First-principles data

hydroxyl-covered anatase TiO2(001) with a terminal OH density of 4.7 × 10¹⁴ cm⁻², S atom (in CH3O3S; bonded to 3 O and C) of the adsorbed product of the step OH* + MeSO3H → O3SMe* + H2O, adsorbed at a surface density of 0.78 × 10¹⁴ per cm² | r²SCAN on r²SCAN+rVV10 geometries (remark: the real surface's full reconstruction is left out; the product may have lower forms) | net Bader charge of the sulfur atom in the ground state: 3.19 e | atoms-in-molecules (AIM) charge on S with the core vacancy present and its charge counted: 2.39 e | Bader electrons gained by the adsorbate upon core-hole creation (overestimates the charge transfer): 0.20
clean TiN(100) surface, S atom (bonded to C, and to Ti of the surface) of intact adsorbed COS, adsorbed at a surface density of 0.86 × 10¹⁴ per cm² | r²SCAN on r²SCAN+rVV10 geometries | net Bader charge of the sulfur atom in the ground state: -0.27 e | atoms-in-molecules (AIM) charge on S with the core vacancy present and its charge counted: -0.27 e | Bader electrons gained by the adsorbate upon core-hole creation (overestimates the charge transfer): 0.75
2H-MoS2 (No. 194), rhenium–carbon complex (ReMo–CS), 2H, expt. lattice, -1 charge state | r2SCAN | average net Bader charge of 2 sulfur atoms at a distance of 4.0 Å from the defect centre: -0.65 e | Q_Mo (Bader, single atom at r = 4.1 Å from the defect centre): 1.25 e | average net Bader charge of 2 sulfur atoms at a distance of 4.4 Å from the defect centre: -0.66 e
bare (0001)-oriented ruthenium surface, S atom (bonded to C, and to Ru of the surface) of intact adsorbed COS, adsorbed at a surface density of 0.99 × 10¹⁴ per cm² | r²SCAN on r²SCAN+rVV10 geometries (remark: at best metastable, as a reacted form is lower) | net Bader charge of the sulfur atom in the ground state: 0.42 e | atoms-in-molecules (AIM) charge on S with the core vacancy present and its charge counted: 0.10 e | Bader electrons gained by the adsorbate upon core-hole creation (overestimates the charge transfer): 0.72
cubic ZnS, vacancy–vacancy complex (VZn–VZn), charge -2, atom: S with 3 Zn at 2.25 to 2.28 Å, 2.2 Å from the defect | r2SCAN | net Bader charge on S in the ground state: -0.90 e | defect-induced change in the Bader charge on sulfur: 0.04 e